Ga5As4Bi (Imm2) / PET-OMat-S (machine-learned potential) / frequency of the lowest Γ-point optical mode (negative values denote imaginary frequencies): 41.20 cm^-1
BaSr3Ca4Sn4 (Pm, #6) / DFT-PBEsol / cell volume per atom: 34.5 Å^3/atom
HfZrTi2Ta4Ge4 (Amm2, #38) / HSEsol+SOC / average DOS within approximately ±0.4 eV of the Fermi level: 0.404 states/eV per atom
ordered Sn0.1Si0.3Ge0.6 (Cm, #8) / HSE12 (remark: doubtful) / average electron effective mass: 0.14 m_0